Simulation summary

At the r2SCAN+rVV10 shifted to the HSE06 gap level, C2H7NaO4S2 (Pna21) shows a refractive index at long wavelengths of 1.60, an electronic permittivity of 2.55, a refractive index at 589 nm of 1.61, a birefringence at long wavelengths of 0.026, a birefringence at 589 nm of 0.028 and a Abbe number of 51. At the r2SCAN shifted to the HSE06 gap level, O$_{4}$PTm (I4$_{1}$/amd) shows a refractive index at long wavelengths of 1.73, an electronic permittivity of 3.00, a refractive index at 589 nm of 1.74, a birefringence at long wavelengths of 0.069, a birefringence at 589 nm of 0.071 and a Abbe number of 77. As measured, it has a refractive index of 1.849 (at 589 nm, along c). At the r2SCAN shifted to the HSE06 gap+SOC level, BiInO$_{3}$ (Pnma) shows a refractive index at long wavelengths of 2.37, an electronic permittivity of 5.61, a refractive index at 589 nm of 2.49, a birefringence at long wavelengths of 0.056, a birefringence at 589 nm of 0.060 and a Abbe number of 15. According to r2SCAN+U shifted to the HSE06 gap, double perovskite Ca$_{2}$CrMoO$_{6}$ has a refractive index at long wavelengths of 2.40, an electronic permittivity of 5.76, a refractive index at 589 nm of 2.37, a birefringence at long wavelengths of 0.066, a birefringence at 589 nm of 0.587 and an onset of direct absorption at 1 per μm of 1.76 eV. At the r2SCAN shifted to the HSE06 gap level, F$_{6}$NaTl$_{2}$Tm (C2/m) shows a refractive index at long wavelengths of 1.70, an electronic permittivity of 2.90, a refractive index at 589 nm of 1.73, a birefringence at long wavelengths of 0.002, a birefringence at 589 nm of 0.002 and a Abbe number of 36. According to r2SCAN shifted to the HSE06 gap+SOC, Pb3S2Cl2 (C2/m) has a refractive index at long wavelengths of 2.50, an electronic permittivity of 6.26, a refractive index at 589 nm of 2.86, a birefringence at long wavelengths of 0.400, a birefringence at 589 nm of 0.728 and an onset of direct absorption at 1 per μm of 2.12 eV. At the r2SCAN shifted to the HSE06 gap level, Zn2Ge3O8 (P4332) shows a refractive index at long wavelengths of 1.85, an electronic permittivity of 3.42, a refractive index at 589 nm of 1.87, a Abbe number of 47, an onset of direct absorption at 1 per μm of 4.81 eV and a calculated onset above band gap of 0.22 eV. According to r2SCAN shifted to the HSE06 gap, Al$_{2}$CuLa$_{3}$O$_{9}$ (P-3m1) has a refractive index at long wavelengths of 2.22, an electronic permittivity of 4.94, a refractive index at 589 nm of 2.36, a birefringence at long wavelengths of 0.055, a birefringence at 589 nm of 0.104 and an onset of direct absorption at 1 per μm of 2.75 eV. According to r2SCAN+U+rVV10 shifted to the HSE06 gap, Br$_{6}$CrRb$_{2}$Tl (P2$_{1}$/c) has a refractive index at long wavelengths of 2.01, an electronic permittivity of 4.03, a refractive index at 589 nm of 2.21, a birefringence at long wavelengths of 0.036, a birefringence at 589 nm of 0.070 and an onset of direct absorption at 1 per μm of 2.59 eV. At the r2SCAN+rVV10 shifted to the HSE06 gap level, C$_{8}$H$_{24}$Cl$_{2}$N$_{2}$Si$_{4}$ (P2$_{1}$/c) shows a refractive index at long wavelengths of 1.58, an electronic permittivity of 2.51, a refractive index at 589 nm of 1.60, a birefringence at long wavelengths of 0.028, a birefringence at 589 nm of 0.031 and a Abbe number of 55. According to r2SCAN+rVV10 shifted to the HSE06 gap, AgCl$_{6}$Hf (C2/m) has a refractive index at long wavelengths of 2.08, an electronic permittivity of 4.34, a refractive index at 589 nm of 2.10, a birefringence at long wavelengths of 0.437, a birefringence at 589 nm of 0.689 and an onset of direct absorption at 1 per μm of 1.49 eV. According to r2SCAN+rVV10 shifted to the HSE06 gap, BiCl$_{6}$InMg (P-31c) has a refractive index at long wavelengths of 1.96, an electronic permittivity of 3.85, a refractive index at 589 nm of 2.04, a birefringence at long wavelengths of 0.023, a birefringence at 589 nm of 0.022 and a Abbe number of 16. At the r2SCAN+rVV10 shifted to the HSE06 gap level, HPRa (R3m) shows a refractive index at long wavelengths of 2.36, an electronic permittivity of 5.57, a refractive index at 589 nm of 2.81, a birefringence at long wavelengths of 0.113, a birefringence at 589 nm of 0.303 and an onset of direct absorption at 1 per μm of 2.00 eV. At the r2SCAN+U shifted to the HSE06 gap level, CrF$_{6}$U (C2/m) shows a refractive index at long wavelengths of 1.68, an electronic permittivity of 2.81, a refractive index at 589 nm of 2.06, a birefringence at long wavelengths of 0.489, a birefringence at 589 nm of 1.292 and an onset of direct absorption at 1 per μm of 2.39 eV. At the r2SCAN+U shifted to the HSE06 gap level, α-CrPO4-type Co$_{2}$FeO$_{12}$P$_{3}$Sr shows a refractive index at long wavelengths of 1.77, an electronic permittivity of 3.14, a refractive index at 589 nm of 1.82, a birefringence at long wavelengths of 0.023, a birefringence at 589 nm of 0.048 and an onset of direct absorption at 1 per μm of 3.03 eV. At the r2SCAN shifted to the HSE06 gap+SOC level, Cl$_{8}$MgPb$_{2}$Sr (P2/m) shows a refractive index at long wavelengths of 1.89, an electronic permittivity of 3.58, a refractive index at 589 nm of 1.95, a birefringence at long wavelengths of 0.036, a birefringence at 589 nm of 0.040 and a Abbe number of 21. At the r2SCAN+rVV10 shifted to the HSE06 gap level, Br$_{6}$GaInRb$_{2}$ (Fm-3m) shows a refractive index at long wavelengths of 2.23, an electronic permittivity of 4.95, a refractive index at 589 nm of 3.06, an onset of direct absorption at 1 per μm of 2.03 eV, a calculated onset above band gap of 0.82 eV and an onset of direct absorption at 10 per μm of 2.03 eV. At the r2SCAN+rVV10 shifted to the HSE06 gap level, TlAg2RuCl6 (R-3) shows a refractive index at long wavelengths of 2.07, an electronic permittivity of 4.28, a refractive index at 589 nm of 2.03, a birefringence at long wavelengths of 0.083, a birefringence at 589 nm of 0.407 and an onset of direct absorption at 1 per μm of 1.93 eV. At the r2SCAN shifted to the HSE06 gap level, NaO$_{4}$TiY (Pbcm) shows a refractive index at long wavelengths of 1.97, an electronic permittivity of 3.86, a refractive index at 589 nm of 2.01, a birefringence at long wavelengths of 0.078, a birefringence at 589 nm of 0.076 and a Abbe number of 32. According to r2SCAN+rVV10 shifted to the HSE06 gap, Cu2Ga2Te3Se (C2) has a refractive index at long wavelengths of 3.13, an electronic permittivity of 9.77, a refractive index at 589 nm of 3.82, a birefringence at long wavelengths of 0.052, a birefringence at 589 nm of 0.168 and an onset of direct absorption at 1 per μm of 1.42 eV. At the r2SCAN+rVV10 shifted to the HSE06 gap level, K$_{2}$Se$_{3}$Si (C2/m) shows a refractive index at long wavelengths of 2.04, an electronic permittivity of 4.18, a refractive index at 589 nm of 2.13, a birefringence at long wavelengths of 0.106, a birefringence at 589 nm of 0.127 and a Abbe number of 17. At the r2SCAN shifted to the HSE06 gap level, Cu6MnTaS8 (P-4m2) shows a refractive index at long wavelengths of 2.86, an electronic permittivity of 8.19, a refractive index at 589 nm of 2.53, a birefringence at long wavelengths of 0.092, a birefringence at 589 nm of 0.056 and an onset of direct absorption at 1 per μm of 1.17 eV. According to r2SCAN shifted to the HSE06 gap, Tl2Pd2O7 (Fd-3m) has a refractive index at long wavelengths of 2.86, an electronic permittivity of 8.17, a refractive index at 589 nm of 3.13, an onset of direct absorption at 1 per μm of 3.06 eV, a calculated onset above band gap of 0.51 eV and an onset of direct absorption at 10 per μm of 3.23 eV. According to r2SCAN+U shifted to the HSE06 gap, BFeHKO$_{9}$P$_{2}$ (P2$_{1}$/c) has a refractive index at long wavelengths of 1.63, an electronic permittivity of 2.67, a refractive index at 589 nm of 1.66, a birefringence at long wavelengths of 0.034, a birefringence at 589 nm of 0.041 and a Abbe number of 33.